near-interface As dangling bond with two As-Ga back bonds in Al₂O₃/As-terminated GaAs(001), 0.7 Å into the GaAs from interface 1, the upper As-terminated (001) face of GaAs against Al2O3, total charge 0, reaction: among the atoms of As-H + H2O, a step that breaks As-H and O-H and forms As-As, Al-O and H-H
functional: RPBE
remark: one path at one site in one model; a more direct path may be much lower; not checked against measurements
ΔETS relative to a lone neutral passivated DB and H₂O gas: 0.71 eV

near-interface Si dangling bond with three O back-bonds at SiO₂/Si-strained Si₀.₇₅Ge₀.₂₅(110), 4.3 Å into the amorphous SiO2 from interface 2, total charge 0, reaction: Si-Cl + H2O → Si-OH + HCl
functional: HSE06 hybrid DFT
remark: one path at one site in one model; an end point may not be fully relaxed; not checked against measurements
ΔETS relative to a lone neutral passivated DB and H₂O gas: 1.08 eV
EFS relative to isolated neutral passivated site + H₂O(g): 0.59 eV

Ga DB backed by three N atoms near the Al₀.₂₅Ga₀.₇₅N(0001)/Al₂O₃ interface, 0.9 Å into the Al0.25Ga0.75N from interface 1, the Ga face, (0001), of Al0.25Ga0.75N against Al2O3, total charge 0, reaction: among the atoms of Ga-F + H2O, a step that breaks Ga-F, O-Al, Al-F and O-H and forms O-H, Al-O and Al-F
functional: HSE06 hybrid DFT
remark: one path at one site in one model; a more direct path may be much lower; not checked against measurements
ΔETS relative to a lone neutral passivated DB and H₂O gas: 1.55 eV

Si DB backed by three Si atoms near the Si(001)/HfO₂ interface, 0.6 Å into the Si from interface 1, the upper (001) face of Si against HfO2, total charge 0, reaction: Si-F + H2O → Si-OH + HF
functional: HSE06 hybrid DFT
remark: one path at one site in one model; the bonds that change differ from those named; an end point may not be fully relaxed; more than one step, with one saddle converged; not checked against measurements
ΔETS relative to a lone neutral passivated DB and H₂O gas: 0.94 eV